Computed values

monoclinic MnGa4O8 in C2/m, 600 K
functional: r²SCAN+U
median heat-carrier speed in the least thermally conductive direction: 2.6 km s⁻¹
median lifetime of heat-carrying phonons along the direction of lowest thermal conductivity: 8.7 ps

monoclinic RbK2GdCr2O8 in C2
functional: r²SCAN+U
remark: has imaginary modes
most negative phonon frequency: -18 cm-1
upper limit of the phonon spectrum: 984 cm-1
highest Γ-point LO phonon wavenumber: 977 cm-1